First-principles data

When AgMoZr₂ (space group P4/mmm) is calculated with DFT-PBEsol, the lowest q = 0 optical phonon frequency ν_opt (minus sign if imaginary) is 99.16 cm^-1, the basal-plane ρe-ph at room temperature is 30.05 micro-ohm cm, the c-axis electron-phonon resistivity at room temperature is 21.95 micro-ohm cm, the λe-ph is 0.560 and the electronic mean free path ℓ at room temperature is 4.481 nm.
When Ni₂P₂Ti (space group I4/mmm) is calculated with PET-OMat-S (machine-learned potential), the lowest q = 0 optical phonon frequency ν_opt (minus sign if imaginary) is 135.5 cm^-1.
When AuZnZr₂ (space group P4mm) is calculated with DFT-PBEsol, the lowest q = 0 optical phonon frequency ν_opt (minus sign if imaginary) is 100.1 cm^-1, the basal-plane ρe-ph at room temperature is 19.96 micro-ohm cm, the c-axis electron-phonon resistivity at room temperature is 51.89 micro-ohm cm, the λe-ph is 0.300 and the electronic mean free path ℓ at room temperature is 7.593 nm.
When AuCsKP (space group P2₁/m) (external pressure of 1 GPa) is calculated with DFT-PBEsol, the lowest q = 0 optical phonon frequency ν_opt (minus sign if imaginary) is 39.30 cm^-1.
We ran hybrid DFT (HSE06) on ZrMoN (space group P4/nmm) (at 12 GPa) and found that its lowest q = 0 optical phonon frequency ν_opt (minus sign if imaginary) is 146.1 cm^-1.
When BLaNRh (space group P4/nmm) is calculated with MACE-MPA-0 (machine-learned potential), the lowest q = 0 optical phonon frequency ν_opt (minus sign if imaginary) is 84.51 cm^-1.
We ran DFT-PBEsol on AuIr₂La₂ (space group Immm) and found that its lowest q = 0 optical phonon frequency ν_opt (minus sign if imaginary) is 53.78 cm^-1.
When YMn2Cd (space group R3m) is calculated with MACE-MPA-0 (machine-learned potential), the lowest q = 0 optical phonon frequency ν_opt (minus sign if imaginary) is 109.9 cm^-1.
We ran hybrid DFT (HSE06) on Hf2CoSn3 (space group Cmmm) and found that its lowest q = 0 optical phonon frequency ν_opt (minus sign if imaginary) is -83.62 cm^-1.
When Cu₃InO₂ (space group R3̄m) is calculated with DFT-PBEsol, the lowest q = 0 optical phonon frequency ν_opt (minus sign if imaginary) is 73.96 cm^-1.
We ran PET-OMat-S+D3(BJ) (machine-learned potential) on S (space group P3₂21) (+1.5% [0001] uniaxial strain, lateral dimensions fixed) (remark: doubtful: it relaxed to a cell whose proportions differ from the given one's by over 8%) and found that its lowest q = 0 optical phonon frequency ν_opt (minus sign if imaginary) is 38.05 cm^-1.
When MgPt₂W (space group P4/mmm) is calculated with PET-OMat-S (machine-learned potential), the lowest q = 0 optical phonon frequency ν_opt (minus sign if imaginary) is 90.70 cm^-1.
When BaClBr (space group Pnma) is calculated with DFT-PBEsol, the lowest q = 0 optical phonon frequency ν_opt (minus sign if imaginary) is 18.43 cm^-1, the mean high-frequency relative permittivity is 3.415 and the mean long-wavelength refractive index is 1.848.
When Mg2As2S4BrCl (space group Cm) is calculated with MACE-MPA-0 (machine-learned potential), the lowest q = 0 optical phonon frequency ν_opt (minus sign if imaginary) is 44.61 cm^-1.
We ran DFT-PBEsol on GaGeV₄ (space group P4/mmm) (under biaxial strain of +2% in the (001) plane) and found that its lowest q = 0 optical phonon frequency ν_opt (minus sign if imaginary) is 130.0 cm^-1.
We ran r2SCAN+D3(BJ)-ATM on GaLi₂ScSe₄ (space group I4̄) and found that its lowest q = 0 optical phonon frequency ν_opt (minus sign if imaginary) is 69.36 cm^-1, its mean high-frequency relative permittivity is 5.085, its mean long-wavelength refractive index is 2.255 and its birefringence (ne − no) is 0.071.